Computed values

Q: What does r2SCAN+D3(BJ)-ATM give for an yttrium substitutional on strontium (site 1 of 2) in Sr3Zr2RuO9 in P4/mmm, no. 123 (on 1 of 6 sublattice sites)?
A: The density of states within about 0.4 eV of the Fermi level is 0.120 states/eV per atom, the spin polarisation near the Fermi level is -82.53 % and the largest spin moment on one atom is 1.013 μB.

Task: estimate the DFT-HSE06 result for Bi substituting for Fe (site 1 of 2) in α-FeMoO4 in C2/m (1 in 4).
Answer: density of states within about 0.4 eV of the Fermi level 0.005 states/eV per atom, net spin moment of the cell 11 μB and largest spin moment on one atom 3.616 μB

Q: What does r2SCAN+SOC give for a neutral iridium-site vacancy in Ir2ZnGa in Fm-3m, no. 225 (supercell of 32 atoms)?
A: The density of states within about 0.4 eV of the Fermi level is 0.346 states/eV per atom.

Q: What does LDA (VWN) give for a neutral palladium antisite on the indium site in MnPd6In in P4/mmm, no. 123 (supercell of 32 atoms)?
A: The density of states within about 0.4 eV of the Fermi level is 1.003 states/eV per atom, the spin polarisation near the Fermi level is 4.56 %, the net spin moment of the cell is 17.68 μB and the largest spin moment on one atom is 3.836 μB.

Q: What does r2SCAN+SOC give for a neutral Ti vacancy (next to 10 Si, 2 Ti and 2 W) in Ti3WGeSi7 in P2 (36-atom cell)?
A: The density of states within about 0.4 eV of the Fermi level is 0.325 states/eV per atom.

Task: estimate the HSE03 result for L12 Ni3Fe in Pm-3m.
Answer: density of states within about 0.4 eV of the Fermi level 0.321 states/eV per atom, spin polarisation near the Fermi level -29.67 % and largest spin moment on one atom 3.516 μB
In the lab, it shows an ordered moment of 2.97 μB (Cu3Au type, for Fe, ordered, neutron diffraction).

Task: estimate the DFT-r2SCAN result for a neutral Ta vacancy in Ta2VPd9 in P4/mmm (24-atom cell) (remark: not the ground state; doubtful: the average over energy may be far from the value at the Fermi level itself, and can even change the other way).
Answer: density of states within about 0.4 eV of the Fermi level 0.449 states/eV per atom

Task: estimate the DFT-HSE06 result for a scandium substitutional on niobium (8-fold site) in pentaniobium trisilicide (Nb5Si3) in P6_3/mcm, no. 193 (on 1 of 20 sublattice sites).
Answer: density of states within about 0.4 eV of the Fermi level 0.557 states/eV per atom